single-silanol-terminated (101) surface of α-cristobalite SiO$_{2}$ with a hydroxyl density of 4.9 nm⁻², etch step (*O)3Si(SH) + HF(g) → (*O)2SiF(SH) + *OH (HF breaking the Si-O back bond), simulation box with 1.63 nm² in-plane area | HSE06-D3(BJ)//r2SCAN+rVV10 with a CCSD(T) cluster correction (remark: r2SCAN+rVV10 missed its lab check on barriers) | E$_{a}$ (from the adsorbed state): 1.52 eV | TS energy relative to isolated reactants: 1.01 eV | reverse barrier: 0.34 eV | overall forward barrier (maximum energy rise between any two states in reaction order): 1.52 eV